Calculated properties

With HSE06, we obtain for PdPtNi2Si4 [P1] (P1 order with 33% unlike pairs) a calculated bandgap energy of 0.0 eV.
Calculations on Re2O2BrCl3 [C2] with BEEF-vdW yield a calculated bandgap energy of 0.0 eV.
With HSE06+D3(BJ), we obtain for ZrTeS4 [P2/m] a calculated bandgap energy of 1.5 eV.
With r²SCAN, we obtain for MgTi3Ru4 [R-3m] (on the lattice of MgTi3Fe4) a calculated bandgap energy of 0.0 eV.